First-principles data

ordered Fr4HgAs1.5P0.5 (space group Pm) by PET-MAD-S 1.6 (machine-learned potential) -> shear modulus (Hill average) 6.43 GPa, Young's modulus (Hill average) 16.90 GPa, highest zone-centre vibration of the computed cell 336.3 cm⁻¹, energy of mixing from Fr4HgP2 and Fr4HgAs2 in the R-3m structure -1.344 meV/atom, Poisson's ratio (Hill average) 0.315, longitudinal speed of sound in a polycrystal 1.973 km/s
IrCuAl2 (space group Cmme), germanium-for-aluminum substitution (14-fold site), 1 of 24 replaced by DFT (LDA) -> density of states within about 0.4 eV of the Fermi level 0.157 states/eV per atom